FeCoB (Fmmm), -0.8% biaxial strain in the (100) plane / PBEsol / maximum first-shell bond length around cobalt: 2.644 Å / lattice strain perpendicular to the (100) planes: 0.733 %
GeSb2SeTe3, 2D sheet, +1.5% biaxial strain in its plane / revPBE (remark: doubtful) / CBM depth below vacuum: 4.96 eV
Li3Ga2 (R-3m, no. 166) / PBEsol / DOS near E_F (about ±0.2 eV): 0.180 states/eV per atom
HZO (P4/nbm, no. 125) / HSE06@PBE / computed minimum vertical band gap: 5.744 eV
GaAlO3 (R32, no. 155), +1.5% biaxial strain in the (0001) plane, other dimensions held / PBEsol / energy relative to the unstrained structure: 6.910 meV atom⁻¹ / avg. in-plane stress (+ = tension): 8.303 GPa
GeSi3O8 (P3) / TPSS (remark: doubtful: it includes the strain energy of another functional's geometry) / formation enthalpy: -2.54 eV/atom
TiSi4C5 (R3m, no. 160) / MACE-MPA-0 (machine-learned potential) / bulk modulus B_0: 197 GPa
Dy3EuPd4Ge4 (Pmmn, no. 59) / PBE+U / formation enthalpy: -0.93 eV/atom
MgCdSn2O6 (R3), +3% biaxial strain in the (0001) plane / MACE-MPA-0 (machine-learned potential) / atomic volume: 13.0 Å3/atom
Be15V6Ni8 (Fm-3m, no. 225) / PBE / net magnetization: 0.00 μB per atom
ZnHfO3 (R3c, no. 161) / SevenNet-l3i5 (machine-learned potential) / Voigt–Reuss–Hill shear modulus: 72.46 GPa / aggregate Young's modulus Y (VRH): 186.6 GPa / stiffness matrix element C11: 267.5 GPa / stiffness matrix element C12: 111.5 GPa / stiffness matrix element C13: 92.78 GPa / stiffness matrix element C33: 205.1 GPa
Ni6GaAl (P4/mmm), -1.5% biaxial strain in the (001) plane / PET-OMat-S (machine-learned potential) / energy relative to the unstrained structure: 3.451 meV atom⁻¹ / avg. in-plane stress (+ = tension): -3.407 GPa
KCu3MnS4 (P-43m, no. 215) / LDA / DOS near E_F (about ±0.2 eV): 0.553 states/eV per atom / spin polarisation of the electronic states near the Fermi level: 100 % / largest local spin magnetic moment μ_spin: 2.867 μB
WAsBr (P-6m2, no. 187) / rev-vdW-DF2 / mass density: 9.450 g/cm³ / mean nearest-neighbour (NN) spacing: 2.639 Å / cell length a: 3.149 Å / lattice parameter c: 13.86 Å / W-site bond length averaged over the 6 nearest neighbours: 2.639 Å
In3V2As3 (R32, no. 155) / PET-OMat-S (machine-learned potential) (remark: without LO-TO splitting) / ω_max(Γ): 213 cm^-1
TiSiC2 (P63mc), -1.5% uniaxial strain along [1-100] / PBE / hole conductivity effective mass (directional harmonic mean): 0.530 m0 / energy relative to the unstrained structure: 2.277 meV atom⁻¹ / longitudinal stress in uniaxial tension (+) or compression (−): -4.064 GPa